DFT results

At the DFT-r2SCAN level, Hf2SiV3 [#194] (spin polarisation off) shows a cell volume per atom of 16.0 Å3/atom.
At the TASK level, AsGaMgSe4Zn3 [#160] shows a computed bandgap energy of 2.21 eV.
At the DFT-r2SCAN level, MgN3Zr2 [#71] shows a plasma energy (minimum over polarisation directions) of 4.22 eV, an intermediate principal plasma energy normalized to the largest of 0.88, a solar-weighted absorptance of a planar surface of 49 %, a T_vis (daylight, 10 nm thick film) of 73 %, a plasmonic FOM (−Re ε/Im ε) at 633 nm of 0.00 and an optical reflectivity at a wavelength of 633 nm of 38 %.
According to rev-vdW-DF2, AlCY [#63] has a total magnetic moment per atom of 0.00 μB per atom.
At the HSE06, intrinsic part, bands filled at 300 K level, LiLu4MgPt4Bi5 [P3m1] shows a spin Hall conductivity (HSE06) of 99 ħ/e S/cm and a HSE06 spin Hall conductivity with spin polarization parallel to the spin current of 102 ħ/e S/cm.
According to r²SCAN+rVV10, Bi6LiNaPbSn [#160] has an enthalpy of formation of -0.12 eV atom⁻¹.
At the r²SCAN+rVV10 level, GaIr2Sc [#225] shows a total magnetic moment per atom of 0.00 μB per atom.
According to Boltzmann equation in the hybrid HSE06, MgCrP2O7 [C2] (temperature: 600) has a HSE06-BTE average phonon linewidth normalized by frequency at 600 K of 11.62 %.
At the DFT-r2SCAN level, Al2B8MgMo [#191] shows an enthalpy of formation of -0.19 eV atom⁻¹.
At the DFT-r2SCAN level, MnTi2O4 [Fd-3m] shows a cell volume per atom of 11.2 Å3/atom.
At the DFT-HSE06 level, Cs5GeSb2As [Pnma] shows a computed min. direct gap of 1.06 eV, a crystal density of 4.24 g/cm^3 and an E_compound − E_competing phases of 9 meV/atom.
At the the Boltzmann equation for a metal (r²SCAN, scaled by Ziman's formula, with PBEsol's spin-orbit correction) level, B6Hf2Ti [#191] (spin-orbit: if heavy) shows a phonon-limited resistivity at 77 K from the Ziman formula (r2SCAN, including any spin-orbit correction) of 0.40 micro-ohm cm.
At the the Boltzmann equation for a metal (r²SCAN, scaled by Ziman's formula, with PBEsol's spin-orbit correction) level, Sc2SbSe [R-3m] (spin-orbit: if heavy) shows a ρ_ph(77 K) from Ziman's resistivity formula of 4.69 micro-ohm cm.
According to DFT-r2SCAN, Au3BiLa3Sb3 [#161] (temperature: 300) has a κ_L along the highest-κ direction at room temperature (r2SCAN, BTE) of 1.53 W m⁻¹ K⁻¹, an average LTC at room temperature excluding isotope scattering, from r2SCAN Boltzmann transport calculations of 1.45 W m⁻¹ K⁻¹, a four-phonon scattering rate of heat-carrying phonons normalized to their total rate at room temperature (Boltzmann equation, r2SCAN functional) of 5.2 %, a phonon mean-free-path at a normalised accumulated thermal conductivity of 0.5 at room temperature (Peierls–Boltzmann equation, r²SCAN) of 60.1 nm, a r2SCAN-BTE κ_l ∥ a at room temperature of 1.40 W m⁻¹ K⁻¹ and a lattice thermal cond. κ_latt ∥ b (T = 300 K, r2SCAN, Boltzmann eq.) of 1.40 W m⁻¹ K⁻¹.
According to DFT-HSE06, O6Pb2PoTi [#12] has an enthalpy of formation of -1.57 eV atom⁻¹.
At the r²SCAN+U level, O6Pt2V [#12] (remark: the magnetic order is undecided) shows a maximum local moment m_max of 0.89 μ_B, a magnetization of 0.02 T and an E(lowest non-FM order) − E(FM) of -2 meV per magnetic atom.